{"compound": "Si vacancy near the interface of coherently strained Si0.75Ge0.25 on a Si(001) substrate", "system": "distance from interface 1 into Si0.75Ge0.25 = 3.4 Å, 4 bonds to Si", "method": "HISS", "remark": "one site in one model; a metastable level in HSE06; a nearby site is lower; a lower state of another sort isn't counted; the same calculation in HSE06 missed its lab check", "ε(0/-1) − E_VBM, Si0.75Ge0.25 [eV]": 0.80, "ε(-1/-2) − E_VBM, Si0.75Ge0.25 [eV]": 0.43}
{"compound": "Si vacancy near the SiO2/Si0.75Ge0.25(001) interface (Si0.75Ge0.25 strained to Si)", "system": "distance from interface 2 into Si0.75Ge0.25 = 2.0 Å, 4 bonds to Si", "method": "DFT-HSE06", "remark": "one site in one model; one charge is only metastable; the defect moves or rebonds away from this site; includes a wider rearrangement of the stack; not converged with the cell's size; this method missed its lab check", "ε(+2/0) − E_VBM, Si0.75Ge0.25 [eV]": -0.70, "(+2/0) charge transition level below the CBM of Si0.75Ge0.25 [eV]": 1.61, "thermodynamic transition level ε(+2/0) relative to the valence band maximum of amorphous SiO2 [eV]": 3.69, "CTL (+2/0) depth below the a-SiO2 CBM [eV]": 3.78, "ε(0/-1) − E_VBM, Si0.75Ge0.25 [eV]": 1.29, "(0/-1) charge transition level below the CBM of Si0.75Ge0.25 [eV]": -0.37}
{"compound": "O-vacancy center near the dielectric/semiconductor interface of HfO2/SiO2/s-Si0.75Ge0.25(001) (strained to Si)", "system": "in amorphous SiO2, 0.1 Å from interface 1, where SiO2 meets the top (001) surface of Si0.75Ge0.25", "method": "DFT-HSE06", "remark": "one site in one model; one charge is only metastable; this method missed its lab check", "ε(0/-1) − E_VBM, Si0.75Ge0.25 [eV]": 2.83, "ε(0/-2) − E_VBM, Si0.75Ge0.25 [eV]": 2.02, "ε(-1/-2) − E_VBM, Si0.75Ge0.25 [eV]": 1.21}